Crystal; Space group; Case; Theory; Lattice constant a [Å]; Lattice constant c [Å]; Mean distance from the doped site to its 12 nearest neighbours [Å]; Change in volume per atom [%]
hexagonal Ru5Pt3; P-6m2; point defect Au_Pt (next to 9 Pt and 3 Ru), 8.33% Au; DFT-r2SCAN; 2.729; 17.77; 2.788; 0.444